Cs3MnI5 (I4/mcm) was studied in r2SCAN+U+rVV10, where its mass per unit volume equals 4.34 g/cm³ and its ΔE vs. competing phases equals 0 meV per atom.

Within r2SCAN+rVV10, monoclinic Mg<sub>2</sub>(SO<sub>4</sub>)S (C2/m) is found to have a volume of 13.3 Å^3/atom.